orthorhombic Mn12F23 (space group Imm2, No. 44)
functional: r2SCAN+rVV10
volume: 13 Å³/atom

Heusler Rh2MnSi, transition: Curie
functional: PBE disordered spins, mean field
mean-field Curie temperature from disordered spins: 525 K

rhombohedral U2AsP (space group R-3m, No. 166)
functional: r²SCAN
energy of formation: -1.3 eV/atom

trigonal SrSiI (space group P-3m1, No. 164)
functional: optB86b-vdW
volume: 32 Å³/atom